| Compound | Space group | Method | Arithmetic mean of the Voigt and Reuss shear moduli [GPa] | Young's modulus E in the Hill approximation [GPa] | Elastic stiffness coefficient c<sub>11</sub> [GPa] | Elastic stiffness coefficient c<sub>12</sub> [GPa] | Elastic stiffness coefficient c<sub>13</sub> [GPa] | Elastic stiffness coefficient c<sub>33</sub> [GPa] |
|---|---|---|---|---|---|---|---|---|
| LaCeNi<sub>2</sub>Bi<sub>2</sub> | P-4m2 | PET-OMat-S (machine-learned potential) | 36.93 | 94.28 | 118.2 | 65.31 | 28.01 | 153.7 |
| Cd3HgSSe3 | P3m1 | Stillinger-Weber (force field) | 29.54 | 75.43 | 98.48 | 38.10 | 33.23 | 101.0 |